First-principles data

## Al2InF9 [P-3m1, no. 164]
PET-MAD-S 1.6 (machine-learned potential) results
remark: doubtful: the cell and its end members may not have kept one structure
ΔE_mix vs. Pm-3m AlF3 and Pm-3m InF3: 14.67 meV/atom